Simulation summary

Q: What does r2SCAN+rVV10 with HSE06 band edges give for R-3c AlF3(01-12) on Pca21 HfO2(100)?
A: The valence offset (film less substrate) is -2.92 eV and the conduction offset (film less substrate) is 1.79 eV.

Q: What does r2SCAN+rVV10 give for the tetragonal Sm2O2Te(101)/monoclinic Ba3As14(010) interface?
A: The work of separation is 0.53 J/m², the shortest distance across is 2.48 Å and the interface dipole is -1.49 eV.

Q: What does HSE give for Se in place of Si at the interface of MoSi2(110) on Si(001) (1.12×10¹⁴ per cm²) (remark: an idealized interface; the same calculation in r2SCAN failed its lab check)?
A: The energy relative to the main interface site (in place of Si, in the interior of Si) is 2.30 eV, the energy relative to the main interface site (in place of Si, in the third atomic layer of Si) is 0.00 eV and the energy relative to the main interface site (in place of Si, in the interior of MoSi2) is 2.88 eV.

Q: What does r2SCAN+rVV10 with HSE06 band edges give for a tetragonal Cu2HgSiTe4(001)/orthorhombic CaNb2O4(100) stack?
A: The valence offset (film less substrate) is -0.08 eV and the conduction offset (film less substrate) is -1.48 eV.

Task: estimate the HSE result for Se substituting for Si at the NiSi(001)/Si(001) interface (1.12×10¹⁴ per cm²) (remark: a nearly equal site gives another shift; the contact is strongly strained; the reference site may not be converged; an idealized interface; the same calculation in r2SCAN failed its lab check).
Answer: segregation energy (from the interior of Si) -2.13 eV, segregation energy (from the interior of NiSi) -1.88 eV and partition energy (inside NiSi less inside Si) -0.25 eV

Q: What does r2SCAN+rVV10 with HSE06 band edges give for a cubic lead titanate (110)/orthorhombic lanthanum gallate (100) stack?
A: The valence offset (film less substrate) is 0.92 eV and the conduction offset (film less substrate) is -1.88 eV.

Task: estimate the dielectric-dependent PBE0 result for amorphous Si0.6Y0.4O1.8 deposited on 3C-SiC (remark: a learned potential made the glass; this method failed its lab check).
Answer: computed insulator gap 7.608 eV

Task: estimate the r2SCAN+rVV10 with HSE06 band edges result for a c-BN(110)/cubic scandium oxide (110) stack.
Answer: valence offset (film less substrate) 1.47 eV and conduction offset (film less substrate) 1.57 eV

Task: estimate the r²SCAN result for the interphase boundary between Au and Ru.
Answer: interface energy 1.056 J/m² and work of separation 2.662 J/m²

Q: What does r2SCAN with HSE06 band edges give for the ErGa2–aluminum nitride (0001) interface (remark: this method failed its lab check; 4f levels left out)?
A: The electron barrier is 2.35 eV and the hole barrier is 3.26 eV.

Task: estimate the r²SCAN result for the gold–indium arsenide (110) interface.
Answer: interface energy 0.50 J/m²

Q: What does r2SCAN+rVV10 give for the orthorhombic LaRh(010)/monoclinic zirconia(111) interface (remark: this method failed a lab check: work of separation)?
A: The work of separation is 1.12 J/m².